- Zn2SSe (P-4m2), -0.75% biaxial strain in the (110) plane: GGA-PBE strain component in the direction normal to (110) 0.856 %